According to r2SCAN, Sc4(SO3)(SO4)5 (No. 1) has a formation energy from the elements of -2.21 eV/atom.
At the r²SCAN+U level, Sr2FeSnO6 (No. 148) shows a formation energy from the elements of -2.35 eV/atom.
At the r2SCAN level, BaSrSiO4 (Pnma) shows a formation energy from the elements of -3.29 eV/atom.
According to r2SCAN, YPt2Al (Pnma) has a formation energy from the elements of -1.22 eV/atom.